PBEsol+SOC run on Fe7Si [I4/mmm], (100) surface, 3.9 Å film finished: net spin moment = 2.1 μB per atom
r2SCAN run on MgCu2Se2 [R-3m], (11-20) surface, 11.7 Å film finished: surface energy γ = 0.5 J m⁻²
HSEsol+SOC run on tetragonal La₂Os₄GaCu₃C₂ [I4mm, no. 107] finished: calculated VBM–CBM gap = 0.0 eV
AM05 run on Sr2Pd3ZnSi4 [C222], Cu substituting for Pd (4-fold site), 1 in 9 finished: near-Fermi-level density of states (DOS, window half-width ≈ 0.4 eV) = 0.398 states/eV per atom
HSE06 run on triclinic Cd₂SSe [P1̄, no. 2], neutral Se vacancy (V_Se) (site 2 of 2), 36-atom supercell, elemental reference states (remark: doubtful: it includes the strain energy of another functional's geometry) finished: defect formation enthalpy ΔHf = 2.3 eV
HSE06 run on Pb8SSe6Te [Cmmm], P substituting for Se (site 2 of 2), 1 in 12 finished: calculated max. energy gap near EF = 0.526 eV, calculated E_LUMO − E_HOMO = 0.000 eV
PBEsol run on monoclinic GaAlIn₃BP₆ [Cm, no. 8] finished: formation enthalpy = -0.2 eV per atom
HSE06 run on tetragonal BaAg₂CuF₈ [I4̄, no. 82], neutral Ag vacancy (V_Ag) (4-fold site), 24 atoms per supercell finished: near-Fermi-level density of states (DOS, window half-width ≈ 0.4 eV) = 0.114 states/eV per atom, spin polarization ratio near the Fermi energy = -100 %, total magnetic moment per cell = 1 μB, largest local magnetic moment (spin contribution) = 0.536 μB
r2SCAN run on La2Au3Ga5 [P-4m2], neutral La-on-Ga antisite (site 1 of 4), 30-atom cell, from the pure elements finished: defect formation enthalpy ΔHf = -0.2 eV
r2SCAN+SOC run on orthorhombic TaMoSi (010) [Ima2, no. 46], film thickness 9.0 Å finished: near-Fermi-level density of states (DOS, window half-width ≈ 0.2 eV) = 0.874 states/eV per atom
HSE06 run on hexagonal Hf₃Zr₃GaSb₂ [P6̄2m, no. 189] finished: near-Fermi-level density of states (DOS, window half-width ≈ 0.4 eV) = 0.298 states/eV per atom
HSE06 run on tetragonal La₂Pd₅P₂ [P4/mmm, no. 123], S-on-P substitution (S_P), 1-in-8 replacement finished: substitutional energy = 0.5 eV
HISS run on triclinic MgPb₂SnS₄ [P1̄, no. 2], Zn-on-Mg substitution (Zn_Mg), 1-in-4 replacement (remark: doubtful: the cells may differ in a second way, such as a distortion that only some of them made, so their differences needn't come from the stated change) finished: calculated max. energy gap near EF = 2.026 eV, calculated E_LUMO − E_HOMO = 2.026 eV
r2SCAN+rVV10 run on tavorite LiCoSO₄F finished: calculated max. energy gap near EF = 1.693 eV, calculated E_LUMO − E_HOMO = 1.693 eV
HSE06 run on tetragonal Mg₄Y₅Ag [P4/mmm, no. 123], Hf-on-Y substitution (Hf_Y) (site 3 of 3), 1-in-20 replacement finished: near-Fermi-level density of states (DOS, window half-width ≈ 0.4 eV) = 0.779 states/eV per atom
r2SCAN+rVV10 run on tetragonal FePd₆In [P4/mmm, no. 123], Ni-on-Fe substitution (Ni_Fe), 1-in-4 replacement (remark: doubtful: it includes the strain energy of another functional's geometry) finished: substitutional energy = 0.9 eV
rMS-RPBEl run on monoclinic Mg₁₃Mn [C2/m, no. 12] (remark: not the ground state) finished: near-Fermi-level density of states (DOS, window half-width ≈ 0.4 eV) = 0.448 states/eV per atom, spin polarization ratio near the Fermi energy = -17.52 %, largest local magnetic moment (spin contribution) = 3.705 μB
r2SCAN run on monoclinic Cd₅Hg₂Te₇ [Cm, no. 8], Se-on-Te substitution (Se_Te) (site 3 of 7), 1-in-21 replacement finished: substitutional energy = -0.2 eV
r2SCAN run on orthorhombic VAl₄O₇ [Cmcm, no. 63] finished: cell length a = 12.80 Å, lattice parameter b = 7.142 Å, c = 5.988 Å
LDA run on 6R-TaSe₂, Cl-on-Se substitution (Cl_Se) (site 2 of 4), 1-in-16 replacement finished: near-Fermi-level density of states (DOS, window half-width ≈ 0.4 eV) = 0.470 states/eV per atom
PET-OMat-S (machine-learned potential) run on NiCu5Al4 [Cm] finished: average volume per atom = 13 Å³/atom
MACE-MPA-0 (machine-learned potential) run on Ti2VMoC4 [R3m], (11-20) surface, 4.5 Å film finished: surface energy γ = 2.9 J m⁻²
rev-vdW-DF2 run on hexagonal Ta₄SnC₂As [P6̄m2, no. 187] finished: near-Fermi-level density of states (DOS, window half-width ≈ 0.4 eV) = 0.391 states/eV per atom
PBEsol run on PtNi3O6 [R3], Au substituting for Ni (site 3 of 3), 1 in 12 finished: substitutional energy = 3.5 eV